First-principles data

Ca$_2$SnTe$_3$(100) slab in Immm, No. 71, 8.9 Å thick layer by HISS => calculated bandgap energy 1.33 eV
V$_4$C$_2$PS(11$\bar{2}$0) slab in P$\bar{6}$m2, No. 187, 4.6 Å thick layer by LDA => calculated bandgap energy 0.00 eV
BaLa4Mg in P4/mmm by HSE06 => calculated bandgap energy 0.00 eV
Pb3Sn2S3Se2 in I4mm, (110) surface, 11.8 Å film by HSE06 => calculated bandgap energy 1.69 eV